Calculated properties

formula; symmetry; method; result
MnNi₁₅Al₄; P4/mmm, tetragonal; r2SCAN meta-GGA; V/N 11.0 Å³/atom
BaFe(SeO₄)₂; P-1, triclinic; r2SCAN+U; "mean Bader charge on barium atoms 1.70 e; mean Bader charge on iron atoms 1.58 e; mean Bader charge on selenium atoms 2.93 e; mean Bader charge on oxygen atoms -1.14 e"